Computed values

Q: What does PBEsol give for rutile TiO2 with 1 Al for Ti and 1 F for O in 8 formula units (lowest arrangement found, (101) film clamped to the lattice of RuO2, space group P1, the ideal rutile cell's axes, single domain at 0 K and fixed strain) (remark: the same calculation in r2SCAN+rVV10 missed its lab check; for one orientation of the dopants; undoped rutile TiO2 comes out much too soft)?
A: The cross-plane relative permittivity εr from the D–E chord between ±1 MV/cm is 113, the polarisation response to a 1 MV/cm field normal to the film, in the less polarisable sense is 9.77 μC/cm² and the capacitive energy density at 1 MV/cm (E ⊥ film plane, stiffer bias direction) is 4.72 J/cm³.

Task: estimate the r2SCAN+rVV10 result for the reaction Si-O + H2O → Si-OH + H-O of one molecule with one Si-O bond in amorphous La2Si2O7 (at one 1.61 Å bond picked for a low transition state, with the attacked Si bonded to 4 O, and the leaving O to 1 Si and 2 La at angles of 115° and 144° to the bond) (remark: a learned potential made the glass; other bonds change too; the highest of 2 saddles; the attacked bond doesn't fully break).
Answer: ZPE(TS) − ZPE(free gas) − ZPE(empty glass) 0.07 eV

Q: What does transition-state theory on rev-vdW-DF2//r2SCAN+rVV10 give for the reaction N-H* + Ru(EtCp)2 → N-Ru(EtCp)* + EtCpH (Ru(EtCp)2 = bis(ethylcyclopentadienyl)ruthenium) at a full inhibitor layer of hexafluoroacetylacetone (enol) (bound by Hhfac + NH2* → C5HO2F6* + NH3; 1.7 per nm²), less one molecule per cell, on a-Si₃N₄ slab terminated by NH₂ (4.3 nm⁻²) and NH (4.3 nm⁻²) (cell footprint 1.16 nm², gas pressure set to 10 Pa) (remark: not checked against measurements; its edge-sharing tetrahedra may be unusually reactive; one patch of a glass that a learned potential made; the slab has a lower form; with estimated vibrations)?
A: The Arrhenius Ea of the reaction from the adsorbed state at 250 °C is 2.41 eV, the log10 of the first-order rate constant for reaction of the adsorbed species, in s⁻¹, at 250 °C is -10.3, the log kb (base 10, backward reaction, s⁻¹) at 250 °C is 5.7, the Arrhenius desorption energy E_des of the gaseous product, T = 250 °C is 1.15 eV, the log10 of the first-order rate constant for desorption of the gaseous product in s⁻¹ at 250 °C is 7.3 and the log10 of the fraction of impinging molecules that react at 250 °C is -19.2.

Task: estimate the harmonic transition-state theory on rev-vdW-DF2 result for the reaction Al(N(CH3)2)(Cp)* → Al(Cp)* + N(CH3)2* on Al-terminated Al3Ti(110) (remark: this method missed its lab check on barriers).
Answer: log10 k_fwd (s⁻¹) at 200 °C 3.4, log10 k_fwd (s⁻¹) at 300 °C 5.2, log10 k_fwd (s⁻¹) at 400 °C 6.4 and log10 kb (s⁻¹ per site, unit coverages) at 300 °C 6.6

Task: estimate the rev-vdW-DF2 result for the Langmuir–Hinshelwood step IrF₆* + BH₂* → IrF₅* + BH₂F* on Ir(211) (remark: this method missed its lab check; DFT didn't follow the whole path; further bonds break past the saddle).
Answer: activation barrier with respect to the separately adsorbed reactants 0.46 eV

Task: estimate the PBEsol (partly with r2SCAN force constants) + T-matrix and Boltzmann transport result for a Si_{Al} center in 2H-aluminum nitride (defect charge +1, concentration 1e20 cm⁻³, carrier-phonon scattering not included) (remark: the same calculation in r2SCAN missed its lab check on dopants that give free carriers; the defect's scattering is probably a little low).
Answer: defect contribution to the mean phonon scattering rate at 2 THz 0.030 ns⁻¹, defect contribution to the mean phonon scattering rate at 3 THz 0.18 ns⁻¹, defect contribution to the mean phonon scattering rate at 4 THz 0.65 ns⁻¹, defect contribution to the mean phonon scattering rate at 6 THz 5.1 ns⁻¹, defect contribution to the mean phonon scattering rate at 8 THz 23 ns⁻¹ and defect contribution to the mean phonon scattering rate at 12 THz 18 ns⁻¹

Task: estimate the r2SCAN result for an Oᵢ center in α-germanium (at the measured lattice, charge 0, C1 but nearly C2 symmetry, atom: the defect's O, with 2 Ge as neighbours).
Answer: highest single-atom vibrational wavenumber with all other atoms frozen 814 cm-1, second-highest vibrational wavenumber from the single-atom partial Hessian (all other atoms frozen) 341 cm-1 and single-atom vibrational frequency in the softest direction with all other atoms frozen 103 cm-1

Q: What does r2SCAN+rVV10 on rev-vdW-DF2 geometries give for an ordered monolayer of the alkyne C20H38 (R-C≡CH → RCC* + ½ H2, R = octadecyl) on pristine Ru(0001) (2-molecule cell, 4.54 molecules/nm²) (remark: not checked against measurements)?
A: The energy of reaction per attached molecule starting from the unfunctionalised substrate and the gas (negative if downhill) is -4.18 eV and the work function Φ of the uncoated substrate is 5.16 eV.